Simulation summary

When Co₅LaGe₃ in Cmcm, no. 63 is calculated with r²SCAN, the atomic volume is 15 Å^3/atom. We ran r²SCAN on the Ti₂P(112̄1) surface in P6̄2m, no. 189 and found that its surface energy γ is 1.9 J m⁻². When Y₃Te₄ in Pbam, no. 55 is calculated with r²SCAN, the atomic volume is 34 Å^3/atom. We ran r²SCAN+rVV10, from the optical spectrum on Nd2RuAl3 in P63/mmc and found that its Drude plasma frequency is 2.81 eV. When ordered Mg₀.₂₅Hg₀.₂₅Zn₀.₅S in I4̄, no. 82 is calculated with DD-r²SCANH with spin-orbit coupling, the computed band-gap energy is 3.1 eV. When AgErTe₂ in P4̄2₁m, no. 113 (temperature: 300) is calculated with HSE, the lattice part of the thermal conductivity parallel to c at 300 K (Boltzmann transport theory, HSE06 hybrid DFT) is 1.22 W m-1 K-1. We ran r²SCAN on the Zr₄AlN₃(101̄1) surface in P6₃/mmc, no. 194 and found that its surface energy γ is 2.0 J m⁻². When AgMg2GaSe4 in I-42m is calculated with AMSET without the carriers' screening of phonons (r²SCAN's bands fitted to HSE06's, with spin-orbit coupling), the fraction of electron scattering due to polar phonons in the pure crystal at 600 K is 96 %, the best-to-worst-axis S²σ ratio at 600 K from AMSET, at the electron concentration that maximizes the best-axis S²σ is 1.1, the AMSET-calculated best-axis power factor (PF) at 600 K, maximized over electron concentration is 4.0 μW/(cm K²), the n-type electrical conductivity from AMSET at a carrier density of 10¹⁹ cm⁻³ and T = 600 K is 116 S/cm and the electron mobility at n = 10¹⁹ cm⁻³ and 600 K (AMSET) is 72 cm²/(V s).